At the DFT (r2SCAN) level, monoclinic Sr₂CuTaO₆ (space group C2/m, #12) shows a r2SCAN gap without SOC of 0.52 eV.
According to r²SCAN+rVV10, monoclinic BaPt₂BiSb (space group P2₁/m, #11) has a hyperbolic bandwidth of 0.00 eV and an average imaginary part of the interband relative permittivity (800–2500 nm) of 28.
According to r²SCAN+rVV10 shifted to the HSE06 gap, orthorhombic AuInTe₂ (space group Pccm, #49) has a long-wavelength limit of the optical refractive index n_∞ of 3.05, a high-frequency dielectric constant of 9.28, a n(589 nm) of 3.60, a birefringence in the long-wavelength limit of 0.248, a refractive-index anisotropy at 589 nm of 0.345 and a direct optical absorption onset E_onset at 1 μm⁻¹ of 1.89 eV. In experiments on AuInTe2 (chalcopyrite, I-42d), the refractive index is 3.3 (film, at 650 nm).
At the DFT (r2SCAN) level, NaPdSnO4 (space group Imma) shows a volume of 13.2 Å³ per atom.
At the DFT (r2SCAN) level, tetragonal La₂Pd₃ZnGa₄ (space group P-4m2, #115) shows a reflectance at 450 nm of 50 %, a reflectance at 550 nm of 57 %, a reflectance at 633 nm of 65 % and a reflectance at 650 nm of 64 %.
At the DFT (r2SCAN) level, AgZnRuF6 (space group P-31c) shows an electric field gradient (EFG) V_zz at ruthenium nuclei of 18.0 ×10²¹ V/m², an EFG asymmetry parameter η at the Ru site of 0.00, an unsigned quadrupole coupling constant (QCC) of Ru of 200 MHz, a highest-frequency Ru NQR line of 60.0 MHz, an electric field gradient (EFG) V_zz at fluorine nuclei of -9.95 ×10²¹ V/m² and an EFG asymmetry parameter η at the F site of 0.95.
According to DFT (r2SCAN), monoclinic ordered Sr₀.₅Ca₀.₅TiGeO₅ (space group P2₁, #4) has a bandgap pressure coefficient α_P of -13.6 meV/GPa, a calculated volume deformation potential of the band gap a_V of 1.49 eV and a K of 109 GPa.
According to r²SCAN+rVV10, monoclinic C₇H₅CdN₃S₂ (space group P2₁/c, #14) has a distance between the nearest carbon and hydrogen atoms of 1.08 angstrom, a distance between the nearest carbon and nitrogen atoms of 1.17 angstrom, a distance between the nearest carbon and sulfur atoms of 1.63 angstrom and a distance between the nearest cadmium and nitrogen atoms of 2.27 angstrom.